{"compound": "Si-substituted Hf0.5Zr0.5O2 (monoclinic, P21/c) with a Si cation fraction of 6.25%", "system": "ε_xx = ε_yy = 0% referred to the polar phase's (001) plane, this phase's own lowest-energy orientation, one SQS realization, Hf15Zr15Si2O64", "method": "PBEsol", "remark": "not checked against measurements", "mean static k value at fixed strain": 18.7, "static permittivity normal to the film at fixed strain, with its long axis in the film's plane and its twofold axis in the film's plane": 21.7, "mean optical dielectric constant": 5.03, "smallest principal static relative permittivity, strain-clamped": 16.2, "middle principal static relative permittivity at fixed strain": 18.3, "largest principal static dielectric constant at fixed strain": 21.8}
{"compound": "amorphous SiO2 with 4.1 F atoms/nm²", "system": "surface Si atom (bonded to 3 O, and to Cl of the adsorbate; 3.4 Å below the adsorbate-free surface's top heavy atom) beside reacted BCl3 (split into BCl2 (on O) and Cl (on Si)), areal coverage of 0.69 per square nanometer", "method": "HSE06 ΔSCF on r2SCAN+rVV10 geometries", "remark": "its lab check passed, but had no case like this; one small patch, and a learned potential made the glass; the surface is metastable, as it has a lower form; other products may be lower", "Si 2p3/2 BE (vs. E_vac of the adsorbate-free surface, one-point calibration to experiment) [eV]": 109.47, "Si 2p3/2 binding energy shift relative to the substrate peak [eV]": -0.10}